DFT results

| compound | symmetry | theory | remark | result |
|---|---|---|---|---|
| Ba2 Br1 Sb1 | R-3m | strained cells' levels (r2SCAN, without spin-orbit coupling) | - | holes' deformation potential 1.6 eV |
| Ca3 Ga2 Ge4 O14 | C2 | Boltzmann equation in r2SCAN | - | share of the lattice thermal conductivity that is tunnelling between modes at 300 K by the Boltzmann equation in r2SCAN 52.88 %; ratio of the best direction's lattice thermal conductivity to the worst's at 300 K by the Boltzmann equation in r2SCAN 1.35; lattice thermal conductivity in its worst direction at 300 K by the Boltzmann equation in r2SCAN 1.20 W/(m K); mean width of the phonons, as a share of their frequency, at 300 K by the Boltzmann equation in r2SCAN 5.11 %; mean lattice thermal conductivity at 300 K by the Boltzmann equation in r2SCAN 1.38 W/(m K); mean lattice thermal conductivity in r2SCAN at 300 K in grains of 20 nm 1.25 W/(m K) |
| Mg2CdS3 (magnesium cadmium sulfide) | Fdd2 | a photodiode's simulation (drift-diffusion, with HSE06's gap and AMSET on r2SCAN's bands) | for evenly absorbed light, since the calculation absorbs none | photodiode bandwidth 7.57 GHz; saturation current density 2290.5 A/cm² |
| MgHg2CdSe4 (magnesium mercury cadmium selenide) | I-42m | a calculation of effective masses (r2SCAN on HSE06's structure, without spin-orbit coupling) | - | distance from the electrons' edge to the other spin's 0.00 eV; electrons' distance to the next band at their edge 2.98 eV; holes' least distance to the next band, among the states near their edge 0.00 eV; hole mass in the lightest direction 0.76 mₑ; hole mass in the heaviest direction 0.84 mₑ; distance from the holes' edge to the other spin's 0.00 eV |